O4TaTl3 (P6_3/m) by r2SCANh → calculated E_gap 2.8 eV
AgCdCuSe4Si (I-4) by DD-r2SCANH with spin-orbit coupling → calculated E_gap 1.4 eV
Ba3Bi2N2Sr3 (P6_3/mmc) by HSE06 → calculated E_gap 1.3 eV
N3ScY2 (P-3m1) by G0W0 with spin-orbit coupling → calculated E_gap 1.1 eV